Within r2SCAN+D3(BJ)-ATM, As substituting for O (next to 4 Sc) in monoclinic scandium dioxide (ScO2) (C2/m, No. 12) (1 in every 16 substituted) is found to have a total spin moment per cell of 1 Bohr magnetons and a largest single-site spin moment (m_max) of 0.173 Bohr magnetons. A neutral Cu vacancy (next to 5 Al, 2 Cu and 3 Pt) in monoclinic Pt2Cu3Al4 (P2/m, No. 10) (vs. pure elements, 36 atoms/cell) was studied in SG4 (remark: doubtful: it includes the strain energy of another functional's geometry), where its ΔEf equals 0.5 eV. orthorhombic Zr6AlCrO2 (Amm2, No. 38) was studied in r²SCAN, where its Cr–neighbour distance averaged over the 8 closest atoms equals 2.755 angstrom. tetragonal MgYPd5P2 (P4/mmm, No. 123) was studied in MACE-MPA-0 (machine-learned potential), where its isotropic shear modulus μ (Hill approximation) equals 50.06 GPa, its isotropic Young's modulus in the Voigt–Reuss–Hill (VRH) scheme equals 132.7 GPa, its C11 equals 178.5 GPa, its C12 equals 87.78 GPa, its C13 equals 107.0 GPa and its C33 equals 178.5 GPa. monoclinic Pd3NiSn6 (P2_1/c, No. 14) was studied in HSE, where its density of states within about 0.4 eV of the Fermi energy equals 0.331 states/eV per atom. Within GGA-PBEsol, orthorhombic NbCo2Ni2Ag (Imm2, No. 44) is found to have a magnetic moment per atom of 0.2 μB/atom. Within vdW-DF3-opt1, orthorhombic Hf4InBi (Cmmm, No. 65) is found to have a theoretical energy band gap of 0.0 eV. a (110)-oriented orthorhombic Ta3MoSi2 surface (Fmm2, No. 42) (thickness t = 4.3 Å) was studied in r²SCAN (remark: doubtful), where its E_vac − EF equals 4.0 eV. Within r²SCAN, a (10-11)-oriented hexagonal MgPd3Au3 surface (P6_3/m, No. 176) (thickness t = 7.6 Å) is found to have an E_vac − EF of 4.5 eV. cubic Ir2Si (Fm-3m, No. 225) was studied in r2SCAN+SOC, where its density of states within about 0.2 eV of the Fermi energy equals 0.786 states/eV per atom and its Fermi velocity averaged over the Fermi surface equals 6.321 10⁵ m/s. Within r²SCAN, L10 NbIr is found to have a density of states within about 0.2 eV of the Fermi energy of 0.755 states/eV per atom and a Fermi velocity averaged over the Fermi surface of 6.562 10⁵ m/s. Within OFR2, triclinic Sr2IrPdO6 (P-1, No. 2) is found to have a density of states within about 0.4 eV of the Fermi energy of 0.346 states/eV per atom, a spin polarisation of the electronic states near the Fermi level of -22.58 % and a largest single-site spin moment (m_max) of 1.297 Bohr magnetons. Within r²SCAN, the (001) surface of ε1-Cu3Ge (Pmmn) (13.5 Å film) is found to have a density of states within about 0.2 eV of the Fermi energy of 0.284 states/eV per atom. trigonal PdPt2NiGe2 (P3m1, No. 156) was studied in GGA-PBEsol, where its formation energy per atom equals -0.4 eV per atom. Within GGA-PBEsol, a (100)-oriented orthorhombic Sc2SbSe surface (Pnma, No. 62) (thickness t = 6.8 Å) is found to have an E_vac − EF of 4.1 eV. Within optB88-vdW, Ga substituting for Sn in tetragonal MgAg2SnTe4 (I-4, No. 82) (1 in every 5 substituted) is found to have a theoretical max. energy gap near EF of 0.281 eV and a theoretical gap between the highest occupied and lowest unoccupied levels of 0.000 eV.